Calculated properties

When a (100)-oriented La5NiTe2 surface [Pbam] (film thickness 12.1 Å) is calculated with DFT (r2SCAN), the electronic DOS in a window of about ±0.2 eV centered on the Fermi energy is 1.259 states/eV per atom.

When a F atom occupying an O lattice site (FO) in Ba2MgUO6 [Fm-3m] (1/18 substitution) is calculated with DFT (r2SCAN), the net magnetic moment of the simulation cell (spin only) is 0.999 Bohr magnetons and the highest spin magnetic moment among all atomic sites is 0.821 Bohr magnetons.